ordered ZnS₀.₇₅Te₀.₂₅ (space group Amm2, #38), Sb_Te defect, 1-in-4 replacement; r2SCAN+D3(BJ)-ATM; cell spin magnetic moment: 0.926 Bohr magnetons; largest local magnetic moment (spin contribution): 0.206 Bohr magnetons